First-principles data

Compound & Symmetry & Method & D(E$_F$) [per eV per atom] \\
\hline
ThGeSe & I4/mmm & DFT (r2SCAN) & 0.16 \\